DFT results

| Compound | Space group | Method | Remark | Mean atomic volume [A^3/atom] |
|---|---|---|---|---|
| CdB | R-3m | rev-vdW-DF2 | doubtful: it relaxed to a cell whose proportions differ from the given one's by over 8% | 14.2 |